DFT results

HgSnSe (space group Cmme) was studied in r2SCAN+rVV10, where its reflectance at a wavelength of 450 nm equals 59 %, its reflectance at a wavelength of 550 nm equals 57 %, its reflectance at a wavelength of 633 nm equals 54 % and its reflectance at a wavelength of 650 nm equals 54 %.

Ca2Mg15In2 (space group R-3m) was studied in r²SCAN, where its reflectance at a wavelength of 450 nm equals 83 %, its reflectance at a wavelength of 550 nm equals 83 %, its reflectance at a wavelength of 633 nm equals 82 % and its reflectance at a wavelength of 650 nm equals 82 %.

Sr3Ni2Zn9 (space group Immm) was studied in r²SCAN, where its reflectance at a wavelength of 450 nm equals 56 %, its reflectance at a wavelength of 550 nm equals 61 %, its reflectance at a wavelength of 633 nm equals 60 % and its reflectance at a wavelength of 650 nm equals 61 %.

Sr3Mn2RhO9 (space group P-3m1) was studied in r2SCAN+U, where its reflectance at a wavelength of 450 nm equals 18 %, its reflectance at a wavelength of 550 nm equals 23 %, its reflectance at a wavelength of 633 nm equals 31 % and its reflectance at a wavelength of 650 nm equals 30 %.

Within r²SCAN, CaHgSn (space group P63/mmc) is found to have a reflectance at a wavelength of 450 nm of 50 %, a reflectance at a wavelength of 550 nm of 66 %, a reflectance at a wavelength of 633 nm of 66 % and a reflectance at a wavelength of 650 nm of 65 %.

LaRhTe (space group P63/mmc) was studied in r²SCAN, where its reflectance at a wavelength of 450 nm equals 45 %, its reflectance at a wavelength of 550 nm equals 49 %, its reflectance at a wavelength of 633 nm equals 44 % and its reflectance at a wavelength of 650 nm equals 43 %.

Within r²SCAN, Yb2Au3Sn2 (space group R-3m) is found to have a reflectance at a wavelength of 450 nm of 57 %, a reflectance at a wavelength of 550 nm of 62 %, a reflectance at a wavelength of 633 nm of 58 % and a reflectance at a wavelength of 650 nm of 57 %.

Zn3Sn (space group P-1) was studied in r²SCAN, where its reflectance at a wavelength of 450 nm equals 70 %, its reflectance at a wavelength of 550 nm equals 68 %, its reflectance at a wavelength of 633 nm equals 68 % and its reflectance at a wavelength of 650 nm equals 68 %.

HfZrS (space group P3m1) was studied in r²SCAN, where its reflectance at a wavelength of 450 nm equals 45 %, its reflectance at a wavelength of 550 nm equals 50 %, its reflectance at a wavelength of 633 nm equals 47 % and its reflectance at a wavelength of 650 nm equals 48 %.

Within r²SCAN, Sr2Pd3Au4 (space group Fmmm) is found to have a reflectance at a wavelength of 450 nm of 53 %, a reflectance at a wavelength of 550 nm of 58 %, a reflectance at a wavelength of 633 nm of 58 % and a reflectance at a wavelength of 650 nm of 58 %.

CuTa2Se5 (space group Cmcm) was studied in r2SCAN+rVV10, where its reflectance at a wavelength of 450 nm equals 37 %, its reflectance at a wavelength of 550 nm equals 35 %, its reflectance at a wavelength of 633 nm equals 41 % and its reflectance at a wavelength of 650 nm equals 40 %.

Sr5LaAg6 (space group Immm) was studied in r²SCAN, where its reflectance at a wavelength of 450 nm equals 44 %, its reflectance at a wavelength of 550 nm equals 35 %, its reflectance at a wavelength of 633 nm equals 44 % and its reflectance at a wavelength of 650 nm equals 43 %.

Within r2SCAN+rVV10, Sr3As (space group R-3m) is found to have a reflectance at a wavelength of 450 nm of 18 %, a reflectance at a wavelength of 550 nm of 30 %, a reflectance at a wavelength of 633 nm of 28 % and a reflectance at a wavelength of 650 nm of 29 %.

Within r²SCAN, BaCaPt2Sn4 (space group Amm2) is found to have a reflectance at a wavelength of 450 nm of 46 %, a reflectance at a wavelength of 550 nm of 46 %, a reflectance at a wavelength of 633 nm of 46 % and a reflectance at a wavelength of 650 nm of 46 %.

Mg6Rh2Au (space group P-3m1) was studied in r²SCAN, where its reflectance at a wavelength of 450 nm equals 56 %, its reflectance at a wavelength of 550 nm equals 54 %, its reflectance at a wavelength of 633 nm equals 53 % and its reflectance at a wavelength of 650 nm equals 54 %.

Sr2AgAu3Sn4 (space group P-4m2) was studied in r²SCAN, where its reflectance at a wavelength of 450 nm equals 47 %, its reflectance at a wavelength of 550 nm equals 42 %, its reflectance at a wavelength of 633 nm equals 51 % and its reflectance at a wavelength of 650 nm equals 54 %.

AsTeO5 (space group C2/c) was studied in r²SCAN, where its reflectance at a wavelength of 450 nm equals 13 %, its reflectance at a wavelength of 550 nm equals 8 %, its reflectance at a wavelength of 633 nm equals 9 % and its reflectance at a wavelength of 650 nm equals 12 %.

CrCo5Al4 (space group P4/mmm) was studied in r²SCAN, where its reflectance at a wavelength of 450 nm equals 48 %, its reflectance at a wavelength of 550 nm equals 48 %, its reflectance at a wavelength of 633 nm equals 48 % and its reflectance at a wavelength of 650 nm equals 48 %.

Within r²SCAN, BaZn2GaGe (space group I4mm) is found to have a reflectance at a wavelength of 450 nm of 54 %, a reflectance at a wavelength of 550 nm of 49 %, a reflectance at a wavelength of 633 nm of 47 % and a reflectance at a wavelength of 650 nm of 47 %.

Within r²SCAN, Ba3LaBi2O9 (space group P-3m1) is found to have a reflectance at a wavelength of 450 nm of 16 %, a reflectance at a wavelength of 550 nm of 19 %, a reflectance at a wavelength of 633 nm of 15 % and a reflectance at a wavelength of 650 nm of 15 %.

Within r²SCAN, VW2Al (space group P42/mmc) is found to have a reflectance at a wavelength of 450 nm of 58 %, a reflectance at a wavelength of 550 nm of 57 %, a reflectance at a wavelength of 633 nm of 57 % and a reflectance at a wavelength of 650 nm of 57 %.

Within r²SCAN, BaNi5 (space group P6/mmm) is found to have a reflectance at a wavelength of 450 nm of 53 %, a reflectance at a wavelength of 550 nm of 57 %, a reflectance at a wavelength of 633 nm of 60 % and a reflectance at a wavelength of 650 nm of 61 %.

HoCu4Au (space group F-43m) was studied in r²SCAN, where its reflectance at a wavelength of 450 nm equals 55 %, its reflectance at a wavelength of 550 nm equals 50 %, its reflectance at a wavelength of 633 nm equals 39 % and its reflectance at a wavelength of 650 nm equals 40 %.

PtRh2Te2 (space group Ibam) was studied in r²SCAN, where its reflectance at a wavelength of 450 nm equals 53 %, its reflectance at a wavelength of 550 nm equals 53 %, its reflectance at a wavelength of 633 nm equals 55 % and its reflectance at a wavelength of 650 nm equals 56 %.